With r2SCAN+rVV10, we obtain for the reaction SiHSiH3(g) + H* → SiH2(SiH3)* (insertion in a surface bond) at a surface Si atom on H-covered Si(111) (1.15 nm² cell) an interatomic distance of the newly created Si-Si bond in the reaction product of 2.35 Å and a d(Si-H) of the new bond, product of 1.49 Å.